First-principles data

r²SCAN run on HoTaO4 (holmium tantalate) [P2/c], at 600 K finished: cubic anharmonic force as a percentage of the harmonic force at classical thermal displacements = 20, percentage contribution of four-phonon processes to the scattering of heat-carrying phonons = 9, 100 × κC/(κP + κC) = 14
r²SCAN run on Cd3MgO4 [P-43m] finished: largest linear electro-optic coefficient = 5.36 pm/V, largest product of the cubed refractive index and the Pockels coefficient = 57.3 pm/V, largest electro-optic n³r normalised to the permittivity along the field = 6.08 pm/V, index of refraction = 2.203
r²SCAN run on CoScSi [Pnma] finished: pressure coefficient dω/dp of the highest optical phonon = 4.7 cm-1/GPa, Grueneisen coefficient of the highest-lying vibrational mode = 1.44, lowest mode gamma of vibrations at 50 cm-1 or higher = 0.5, K0 = 125 GPa
r2SCAN+rVV10 run on Ba4SiP4 [P-43n] finished: averaged Ba self-IFC = 62 N/m, averaged Si self-IFC = 193 N/m, averaged P self-IFC = 94 N/m
r2SCAN+U run on CaCoO10Si4 [Ccce] finished: RMS atomic displacement (Ca, a axis, 298 K) = 0.095 Å, √⟨u_b²⟩ of Ca at 298 K = 0.094 Å, u_rms,∥c(Ca, 298 K) = 0.097 Å, RMS atomic displacement (Co, a axis, 298 K) = 0.074 Å, √⟨u_b²⟩ of Co at 298 K = 0.072 Å, u_rms,∥c(Co, 298 K) = 0.109 Å
r²SCAN run on BrCLaN2 [P21/m] finished: averaged La self-IFC = 129 N/m, averaged C self-IFC = 860 N/m, averaged N self-IFC = 480 N/m, averaged Br self-IFC = 70 N/m
r²SCAN run on GaMnSe3 [Pnma], at 300 K finished: median mean free path of heat-carrying phonons = 19 nm, median group velocity of heat-carrying phonons = 1.7 km s⁻¹, median lifetime of heat-carrying phonons = 11 ps
r²SCAN run on W (tungsten) finished: superconducting Tc (mu* = 0.10) = 0.00 K, superconducting Tc (mu* = 0.16) = 0.00 K
r2SCAN+U run on Co2InO6Sn [R3], at 600 K finished: median mean free path of heat-carrying phonons = 37 nm, median group velocity of heat-carrying phonons = 3.3 km s⁻¹, median lifetime of heat-carrying phonons = 9.6 ps
r2SCAN+rVV10 run on Au6Cs4S5 [P31m] (remark: without LO-TO splitting) finished: maximum zone-center phonon frequency (no LO-TO splitting) = 353 cm-1
r2SCAN+rVV10 run on HoRbS2 [R-3m], at 300 K finished: lattice contribution to the thermal conductivity = 4.8 W m⁻¹ K⁻¹, monoisotopic lattice thermal conductivity = 4.8 W m⁻¹ K⁻¹, κph with boundary scattering for 100 nm grains = 3.4 W m⁻¹ K⁻¹, phonon thermal diffusivity Dph = 3.3 mm²/s, isochoric heat capacity Cv = 1.47 MJ/(m³ K), heat-capacity-weighted phonon–phonon linewidth in per cent of frequency = 1.6
r²SCAN run on Ba2NO3Ta [Cmcm] finished: E_form = -2.75 eV atom⁻¹
HSE06 + SOC run on As4HfPd4Zr2 [Pm] finished: intrinsic carrier concentration ni at T = 300 K = 2.3e+20 cm⁻³, intrinsic carrier concentration ni at T = 600 K = 2.6e+20 cm⁻³, intrinsic carrier concentration ni at T = 900 K = 3.3e+20 cm⁻³
r2SCAN+rVV10 run on Bi3AsS6 [P21/m] (remark: has imaginary modes; without LO-TO splitting) finished: maximum zone-center phonon frequency (no LO-TO splitting) = 360 cm-1
r2SCAN + SOC run on BaLa2O5Pt [P4/mbm], electrons finished: thermoelectric power (TEP) at 900 K with doping of 1e+18 per cubic centimetre = -672 μV K⁻¹, thermoelectric power (TEP) at 900 K with doping of 1e+19 per cubic centimetre = -474 μV K⁻¹, thermoelectric power (TEP) at 900 K with doping of 1e+20 per cubic centimetre = -280 μV K⁻¹, thermoelectric power (TEP) at 900 K with doping of 1e+21 per cubic centimetre = -115 μV K⁻¹
r²SCAN run on Ga2Hf5N3 [R-3m] (remark: without LO-TO splitting) finished: maximum zone-center phonon frequency (no LO-TO splitting) = 541 cm-1